DFT results

Calculations on Be on Ga's site next to Ca on Ga's site in wurtzite GaN (P63mc) (net spin 1 μB at charge +1 and 0 μB at charge 0) with DD-r2SCAN (remark: such barriers missed their lab check, and real ones can be far lower) yield a classical electron trapping barrier from configuration-coordinate potential energy curves, defect charge +1 before capture of 1.01 eV. With HISS, we obtain for a C substitutional on Si in beta-silicon nitride (#176) (spin state with total moment 1 μB for defect charge +1 and 0 μB for defect charge 0) (remark: one vibration describes it poorly; from an extrapolated curve; such barriers missed their lab check, and real ones can be far lower) a classical barrier to hole trapping by the defect in charge state 0, from configuration-coordinate curves of 0.15 eV and a Marcus barrier height for hole trapping at the defect with charge 0 of 0.06 eV.